DFT results

tetragonal PtCu3Al4 (P4/mmm) (+1.5% biaxial strain parallel to (001)) was studied in PBEsol (remark: doubtful), where its elastic strain energy equals 2.175 meV atom⁻¹.
orthorhombic ordered Mg0.25Zn0.75O (Amm2) (-3% axial strain along [010] at fixed cross-section) was studied in PBE, where its elastic strain energy equals 6.424 meV atom⁻¹ and its tension-positive uniaxial stress equals -5.054 GPa.
Within PBEsol, tetragonal NbAs (I41md) (+2.4% biaxial strain parallel to (001)) is found to have an elastic strain energy of 19.73 meV atom⁻¹ and an average in-plane stress (tensile positive) of 7.632 GPa.
Within PBEsol+D4, cubic LaAlO3 (Pm-3m) (-3% axial strain along [001] at fixed cross-section) is found to have an elastic strain energy of 12.18 meV atom⁻¹ and a tension-positive uniaxial stress of -12.83 GPa.
trigonal InGaAlP3 (P3m1) (+1.5% biaxial strain parallel to (11-20)) was studied in PET-OMAD-S (machine-learned potential), where its elastic strain energy equals 4.445 meV atom⁻¹ and its average in-plane stress (tensile positive) equals 2.160 GPa.
rhombohedral Na2Hf3Cl8 (R3m) (+1.5% biaxial strain parallel to (11-20)) was studied in MACE-MPA-0 (machine-learned potential), where its elastic strain energy equals 1.960 meV atom⁻¹ and its average in-plane stress (tensile positive) equals 0.849 GPa.
hexagonal MnRuAs (P-62m) (-1% biaxial strain parallel to (0001)) was studied in MACE-MPA-0 (machine-learned potential), where its elastic strain energy equals 2.064 meV atom⁻¹ and its average in-plane stress (tensile positive) equals -2.286 GPa.
tetragonal LaNbO4 (I41/a) (-1% biaxial strain parallel to (001)) was studied in PBE, where its elastic strain energy equals 2.282 meV atom⁻¹ and its average in-plane stress (tensile positive) equals -2.359 GPa.
Within SevenNet-0 (machine-learned potential), Na4IrO4 (I4/m) (-1.2% uniaxial strain along [110]) is found to have an elastic strain energy of 0.130 meV atom⁻¹ and a tension-positive uniaxial stress of -0.273 GPa.
Within PET-OMat-S (machine-learned potential), orthorhombic Ba3ZrTi2O9 (Pmm2) (+1.12% [010]/[100] shear strain) (remark: doubtful: the cell may not be fully relaxed) is found to have an elastic strain energy of 0.558 meV atom⁻¹ and a shear stress of 1.135 GPa.
cubic AlB3Sb4 (P-43m) (+6.75% [001]/[110] shear strain) was studied in B3PW91 (remark: doubtful: it includes the strain energy of another functional's geometry), where its elastic strain energy equals 22.39 meV atom⁻¹.
Within r2SCAN, TiRuIrAl (P4mm) (+3% uniaxial strain along [001], other dimensions held) (remark: doubtful) is found to have an elastic strain energy of 15.70 meV atom⁻¹.
Within EAM (force field), monoclinic TiW3 (C2/m) (uniaxial strain ∥ [010]: +2%) is found to have an elastic strain energy of 6.634 meV atom⁻¹ and a tension-positive uniaxial stress of 6.544 GPa.
tetragonal Cu2CdGeTe4 (I-4) (-0.75% biaxial strain parallel to (110)) was studied in PET-OMAD-S (machine-learned potential), where its elastic strain energy equals 0.764 meV atom⁻¹ and its average in-plane stress (tensile positive) equals -0.613 GPa.
A sheet of WSe2 (biaxially strained in plane by +2.4%) was studied in PBE, where its elastic strain energy equals 15.73 meV atom⁻¹ and its avg. in-plane σ_2D (tension > 0) equals 3.164 N/m.
Within PET-OMat-S (machine-learned potential), orthorhombic ordered Cs0.75Rb0.25Cl (Cmmm) (+1% biaxial strain parallel to (001)) is found to have an elastic strain energy of 0.830 meV atom⁻¹ and an average in-plane stress (tensile positive) of 0.363 GPa.
monoclinic PtPdNi2Si4 (Pm) (-1.6% biaxial strain parallel to (001)) was studied in PET-OMat-S (machine-learned potential), where its elastic strain energy equals 5.084 meV atom⁻¹ and its average in-plane stress (tensile positive) equals -3.800 GPa.
Within rev-vdW-DF2, CrSe2 (P63/mmc) (+1% biaxial strain in the (0001) plane) is found to have an elastic strain energy of 2.263 meV atom⁻¹ and an average in-plane stress (tensile positive) of 1.966 GPa.
MnP-type NiSi (+6.75% [100]/[001] shear strain) was studied in MACE-MPA-0 (machine-learned potential), where its elastic strain energy equals 21.89 meV atom⁻¹ and its shear stress equals 8.381 GPa.
Chevrel-phase NaMo6Se8 (+2.4% biaxial strain parallel to (0001)) was studied in PET-MAD-S 1.6 (machine-learned potential), where its elastic strain energy equals 4.200 meV atom⁻¹ and its average in-plane stress (tensile positive) equals 1.260 GPa.
HfZrO4 (Cmmm) (+3% uniaxial strain along [100], other dimensions held) was studied in WC, where its elastic strain energy equals 14.64 meV atom⁻¹ and its tension-positive uniaxial stress equals 12.00 GPa.
Within MACE-MPA-0 (machine-learned potential), rhombohedral LaYAl2O6 (R32) (+1.5% (10-10) biaxial strain, out-of-plane dimension fixed) (remark: doubtful: the cells may differ in a second way, such as a distortion that only some of them made, so their differences needn't come from the stated change) is found to have an elastic strain energy of 5.346 meV atom⁻¹ and an average in-plane stress (tensile positive) of 5.789 GPa.
Within PBEsol0, thortveitite-type Y2Si2O7 (+3.38% [010]/[100] shear strain) (remark: doubtful: it includes the strain energy of another functional's geometry) is found to have an elastic strain energy of 2.563 meV atom⁻¹.
Within PET-MAD-S 1.6+D3(BJ) (machine-learned potential), 21R-SiC (+4.5% axial strain along [0001] at fixed cross-section) is found to have an elastic strain energy of 30.98 meV atom⁻¹ and a tension-positive uniaxial stress of 21.02 GPa.
Within PET-OMAD-S (machine-learned potential), a sheet of GeBi2Se2Te2 (uniaxial strain of -2% in the sheet plane, transverse to the shortest primitive vector) is found to have an elastic strain energy of 1.523 meV atom⁻¹ and a σ_2D (uniaxial, tensile positive) of -1.157 N/m.
GeSb2Te4 (R-3m) (-2.25% uniaxial strain along [1-100]) was studied in MACE-MPA-0 (machine-learned potential), where its elastic strain energy equals 1.350 meV atom⁻¹ and its tension-positive uniaxial stress equals -0.611 GPa.
Within GFN1-xTB (tight binding), hexagonal ordered Mo0.5W0.5S2 (P-6m2) (-0.5% biaxial strain parallel to (0001)) (remark: doubtful: it relaxed to a cell whose proportions differ from the given one's by over 8%) is found to have an elastic strain energy of 0.584 meV atom⁻¹ and an average in-plane stress (tensile positive) of -1.091 GPa.
SiGe (P-3m1) (+3% biaxial strain in the (0001) plane) was studied in PET-OMAD-S (machine-learned potential), where its elastic strain energy equals 19.70 meV atom⁻¹ and its average in-plane stress (tensile positive) equals 4.736 GPa.
Within LDA, rhombohedral ordered Ge0.9Si0.1 (R3m) (-1.2% biaxial strain parallel to (0001)) is found to have an elastic strain energy of 3.920 meV atom⁻¹ and an average in-plane stress (tensile positive) of -2.309 GPa.
Within PET-OMat-S (machine-learned potential), tetragonal NiAg2Al3 (P4/mmm) (-1.5% biaxial strain parallel to (001)) is found to have an elastic strain energy of 1.470 meV atom⁻¹ and an average in-plane stress (tensile positive) of -1.089 GPa.
Ba2ZrTiO6 (P4mm) (+1% uniaxial strain along [100]) was studied in LDA, where its elastic strain energy equals 1.106 meV atom⁻¹ and its tension-positive uniaxial stress equals 2.655 GPa.
Within PET-MAD-S 1.6 (machine-learned potential), tetragonal CoNiSi4 (P4/mmm) (-1% biaxial strain parallel to (001)) is found to have an elastic strain energy of 1.926 meV atom⁻¹ and an average in-plane stress (tensile positive) of -2.477 GPa.